DFT results

According to r2SCAN, F on C's site next to Mg on Si's site in 4H-SiC (P63mc) (4H polytype, charge -1, Cs symmetry) has a length of the defect's F-Si bond of 1.639 Å and a net integrated spin magnetization of 0 μB.
At the RPBE at r2SCAN's lattice level, substitutional F on the O site next to a vacant Hf site (F_O–Va_Hf) in zircon-type HfO4Si (C1-symmetric defect with net charge -1) shows a length of the defect's F-Si bond of 1.626 Å and a length of the defect's O-O bond of 1.499 Å.
According to PBEsol at r2SCAN's lattice, Sn on Ge's site next to interstitial F in zinc-blende SiGe (F-43m) (an ordered alloy, charge +1, C1 but nearly Cs symmetry) (remark: the defect has a further local mode, which wasn't calculated) has a d(F–Si) at the defect (64-atom host supercell, 1 k-point) of 1.696 Å.